Simulation summary

| compound | space group | case | theory | remark | result |
|---|---|---|---|---|---|
| ordered ZnTe0.5Se0.5 | P-4m2 | - | r2SCAN+rVV10 and r2SCAN | - | maximum squared thickness-shear coupling factor 0.0 %; thin-film piezo coefficient e31f (max.) 0.03 C m⁻²; energy harvesting figure of merit in the optimum orientation 0 GPa |
| ordered Ga1.5Al0.5O3 | P-1 | - | DFT (r2SCAN) | - | static k value 10.3 |
| Ag2PdO2 | Immm | - | r2SCAN + spin-orbit coupling | The undoped crystal's own electrons and holes change the coefficient by 10 μV/K or more up to 10¹⁸ per cm³ at 300 K, up to 10²⁰ at 600 K and up to 10²⁰ at 900 K, and the second set's often at heavier doping and lower temperature too. Those values, of which some even have their sign reversed, hang on the gap, and on giving electrons and holes the same relaxation time. r2SCAN usually makes a gap too narrow. HSE06 gives these bands a gap of 1.10 eV | intrinsic carrier concentration n_i at T = 300 K 2.9e+17 cm^-3; intrinsic carrier concentration n_i at T = 600 K 1.1e+19 cm^-3; intrinsic carrier concentration n_i at T = 900 K 5.1e+19 cm^-3 |
| BiRhTe | P213 | - | DFT (r2SCAN) | - | highest polar LO phonon frequency 209 cm⁻¹ |
| LaAgF4 | P4/mmm | conduction electrons | HSE06 + spin-orbit coupling | - | (PF/τ)_max (300 K) 3.2 ×10¹⁰ W/(m K² s); (PF/τ)_max (600 K) 8.7 ×10¹⁰ W/(m K² s); (PF/τ)_max (900 K) 16 ×10¹⁰ W/(m K² s) |
| Sr2HfS4 | Pbam | - | r2SCAN+rVV10 | - | minimum Hf–S interatomic distance 2.50 Å; minimum Sr–S interatomic distance 2.90 Å |
| Mn(OH)Cl | Pnma | - | r2SCAN+U+rVV10 | - | highest phonon frequency ω_max 3773 cm⁻¹; highest zone-centre LO frequency 3773 cm⁻¹; ⟨ω_ph⟩ 591 cm⁻¹; Debye temperature from the mean phonon frequency 1133 K; widest phononic band gap 2942 cm⁻¹; ZPE 109.8 meV atom⁻¹ |
| Cs2KSmCl6 | Fm-3m | - | r2SCAN+rVV10 | has imaginary modes | maximum imaginary frequency in the phonon spectrum (given as negative) -47 cm⁻¹; highest phonon frequency ω_max 305 cm⁻¹; highest zone-centre LO frequency 299 cm⁻¹ |